Task: estimate the ωB97M-V/C-PCM//B3LYP-D4 result for aqueous-phase scission of the silicon–nitrogen bond in Si(CH$_2$SiH$_3$)(OH)$_2$-NHSiH$_3$ (a molecular model for SiCN) by the OH⁻ ion (associative pathway, 3 additional explicit waters, etchant concentration 1 mol/L) (remark: this method missed its lab check; ωB97M-V's Si-N barriers are far below those from measured etch rates).
Answer: Gibbs free energy barrier at 25 °C (largest rise from the reactants or any preceding minimum) 71.2 kJ mol⁻¹ and log10 k (Eyring, per bond, k in s⁻¹, 25 °C, 1 M etchant) 0.3

Task: estimate the LC-ωPBE-D3(BJ)/SMD//B3LYP-D4 result for F⁻-induced scission of the Ge-H bond of GeH(GeH$_3$)$_2$-H (a Ge model cluster) in water (1 further explicit water, etchant at 1 mol/L, direct path with no adduct) (remark: this method missed its lab check; with so few waters the separated reactants lie too high, so the etchant seems too reactive; ωB97M-V's barriers for Ge and SiGe are far above those from measured etch rates).
Answer: Gibbs free energy barrier at 25 °C (largest rise from the reactants or any preceding minimum) 159.0 kJ mol⁻¹ and log10 k (Eyring, per bond, k in s⁻¹, 25 °C, 1 M etchant) -15.1

Task: estimate the PBE0-D3(BJ)/SMD//B3LYP-D4 result for aqueous Si–N hydrolysis of the Si(NH$_2$)$_3$-NH$_2$ cluster model of SiN_x with water as the attacking species (+3 explicit H2O, pure H2O, associative) (remark: this method missed its lab check; ωB97M-V's Si-N barriers are far below those from measured etch rates).
Answer: Gibbs free energy barrier at 25 °C (largest rise from the reactants or any preceding minimum) 69.7 kJ mol⁻¹ and log10 of the pseudo-first-order Eyring rate constant per bond in s⁻¹ at 25 °C in pure water 0.6

Q: What does LC-ωPBE-D3(BJ)/SMD//B3LYP-D4 give for Si-Si scission by F⁻(aq) (Si model cluster: Si(SiH$_3$)$_2$(OH)-SiH$_3$) (no further explicit waters, etchant at 1 mol/L, associative path) (remark: this method missed its lab check; with so few waters the separated reactants lie too high, so the etchant seems too reactive)?
A: The Gibbs free energy barrier at 25 °C (largest rise from the reactants or any preceding minimum) is 42.5 kJ mol⁻¹ and the log10 k (Eyring, per bond, k in s⁻¹, 25 °C, 1 M etchant) is 5.3.

Q: What does ωB97M-V/C-PCM//B3LYP-D4 give for the aqueous cleavage of the Ge-Si bond of GeH(SiH3)(OH)-SiH3 (a cluster model of SiGe) by F⁻ (3 further explicit waters, etchant at 1 mol/L, direct path with no adduct) (remark: this method missed its lab check; ωB97M-V's barriers for Ge and SiGe are far above those from measured etch rates)?
A: The Gibbs free energy barrier at 25 °C (largest rise from the reactants or any preceding minimum) is 130.6 kJ mol⁻¹ and the log10 k (Eyring, per bond, k in s⁻¹, 25 °C, 1 M etchant) is -10.1.

Task: estimate the PBE0-D3(BJ)/SMD//B3LYP-D4 result for H$_3$PO$_4$ attack on cluster-modeled low-k organosilicate (Si(CH$_3$)(OH)$_2$-OSi(OH)$_3$) in water with Si-O bond rupture (3 extra explicit H2O, [etchant] = 1 M, direct, adduct-free alternative to the lowest pathway found) (remark: this method missed its lab check).
Answer: Gibbs free energy barrier at 25 °C (largest rise from the reactants or any preceding minimum) 82.8 kJ mol⁻¹

Task: estimate the LC-ωPBE-D3(BJ)/SMD//B3LYP-D4 result for the cleavage of the Ge-O bond in the Ge model cluster GeH(GeH$_3$)$_2$-OH by aqueous H$_3$PO$_4$ (3 extra explicit H2O, [etchant] = 1 M, direct, adduct-free alternative to the lowest pathway found) (remark: this method missed its lab check; rough, as a constrained structure stands in for a saddle).
Answer: Gibbs free energy barrier at 25 °C (largest rise from the reactants or any preceding minimum) 56.2 kJ mol⁻¹

Task: estimate the ωB97M-V/SMD//B3LYP-D4 result for the aqueous cleavage of the Si-Si bond of SiH-Si under the dimer of a nine-atom cage cut from Si(100) and capped with H (a cluster model of silicon) by water (pure water, 3 explicit water molecules added, associative alternative to the lowest pathway identified) (remark: this method missed its lab check; the vibrations don't confirm a saddle).
Answer: Gibbs free energy barrier at 25 °C (largest rise from the reactants or any preceding minimum) 132.0 kJ mol⁻¹

Task: estimate the PBE0-D3(BJ)/SMD//B3LYP-D4 result for aqueous-phase scission of the silicon–oxygen bond in Si(OSiH$_3$)$_2$(OH)-OSiH$_3$ (a molecular model for SiO$_2$) by the H$_2$F$_3$⁻ ion (associative pathway, 3 additional explicit waters, etchant concentration 1 mol/L) (remark: this method missed its lab check).
Answer: Gibbs free energy barrier at 25 °C (largest rise from the reactants or any preceding minimum) 56.2 kJ mol⁻¹ and log10 k (Eyring, per bond, k in s⁻¹, 25 °C, 1 M etchant) 2.9

Q: What does PBE0-D3(BJ)/SMD//B3LYP-D4 give for aqueous Si–N hydrolysis of the Si(NH$_2$)F$_2$-NHSiH$_3$ cluster model of SiN_x with water as the attacking species (+3 explicit H2O, pure H2O, associative) (remark: this method missed its lab check; probably overstates the barrier, as another protonated group would leave first; another path, with a much lower barrier, may be taken instead; ωB97M-V's Si-N barriers are far below those from measured etch rates)?
A: The Gibbs free energy barrier at 25 °C (largest rise from the reactants or any preceding minimum) is 53.1 kJ mol⁻¹ and the log10 of the pseudo-first-order Eyring rate constant per bond in s⁻¹ at 25 °C in pure water is 3.5.

Task: estimate the DLPNO-CCSD(T)/CBS//B3LYP-D4 plus ωB97M-V/SMD solvation result for the aqueous cleavage of the Si-O bond of SiF3-OB(OH)2 (a cluster model of borosilicate glass) by water (3 further explicit waters, in pure water, associative path) (remark: this method missed its lab check).
Answer: Gibbs free energy barrier at 25 °C (largest rise from the reactants or any preceding minimum) 34.8 kJ mol⁻¹ and log10 of the pseudo-first-order Eyring rate constant per bond in s⁻¹ at 25 °C in pure water 6.7

Task: estimate the r2SCAN-D4/SMD//B3LYP-D4 result for the aqueous cleavage of the Si-Si bond of SiH(NH2)2-SiH3 (a cluster model of silicon-rich nitride) by OH⁻ (3 further explicit waters, etchant at 1 mol/L, associative path) (remark: this method missed its lab check).
Answer: Gibbs free energy barrier at 25 °C (largest rise from the reactants or any preceding minimum) 39.0 kJ mol⁻¹ and log10 k (Eyring, per bond, k in s⁻¹, 25 °C, 1 M etchant) 6.0

Q: What does ωB97M-V/C-PCM//B3LYP-D4 give for the aqueous cleavage of the Si-N bond of Si(OSi(OH)3)(OH)2-NHSiH3 (a cluster model of nitride with silica on it) by water (3 further explicit waters, in pure water, associative path) (remark: this method missed its lab check; ωB97M-V's Si-N barriers are far below those from measured etch rates)?
A: The Gibbs free energy barrier at 25 °C (largest rise from the reactants or any preceding minimum) is 80.5 kJ mol⁻¹ and the log10 of the pseudo-first-order Eyring rate constant per bond in s⁻¹ at 25 °C in pure water is -1.3.

Task: estimate the ωB97M-V/C-PCM//B3LYP-D4 result for the aqueous oxidation of the Si-H bond of Si(NH2)3-H (a cluster model of hydrogen-rich nitride or polysilazane) by HO2⁻ (3 further explicit waters, etchant at 1 mol/L, multistep oxidation) (remark: this method missed its lab check; probably too high, as this functional overestimates saddles with a long O-O bond).
Answer: Gibbs free energy barrier at 25 °C (largest rise from the reactants or any preceding minimum) 67.7 kJ mol⁻¹ and log10 k (Eyring, per bond, k in s⁻¹, 25 °C, 1 M etchant) 0.9

Task: estimate the r2SCAN-D4/SMD//B3LYP-D4 result for H$_3$O⁺-assisted hydrolysis of SiF$_3$–CH$_3$ (a cluster mimicking low-k organosilica) at the Si–C bond in water (associative pathway, 3 additional explicit waters, etchant concentration 1 mol/L) (remark: this method missed its lab check; probably too high, as the hydronium must stay beside the bond).
Answer: Gibbs free energy barrier at 25 °C (largest rise from the reactants or any preceding minimum) 164.7 kJ mol⁻¹ and log10 k (Eyring, per bond, k in s⁻¹, 25 °C, 1 M etchant) -16.1

Task: estimate the PBE0-D3(BJ)/SMD//B3LYP-D4 result for the Si-N cleavage reaction in the SiN_x wet etch by aqueous NH$_3$ (model cluster Si(NH$_2$)$_3$-N(SiH$_3$)$_2$) (extra explicit waters: 3, etchant: 1 M, mechanism: associative, path: alternative to the lowest found) (remark: this method missed its lab check; ωB97M-V's Si-N barriers are far below those from measured etch rates).
Answer: Gibbs free energy barrier at 25 °C (largest rise from the reactants or any preceding minimum) 119.5 kJ mol⁻¹